crystal & case & theory & remark & mean Bader charge of Be [e] & mean Bader charge of Hf [e] & mean Bader charge of O [e] \\
\hline
tetragonal (P42/nmc) HfO2 with Be on 3.12% of the cation sites and compensating vacancies on 1.56% of the O sites & clamped to the polar phase's (111) plane at 0% biaxial strain, in its own lowest orientation, one quasi-random Hf31BeO63 cell & r²SCAN+rVV10 & the tetragonal cell is distorted, and is tetragonal only on average & 1.77 & 2.73 & -1.37 \\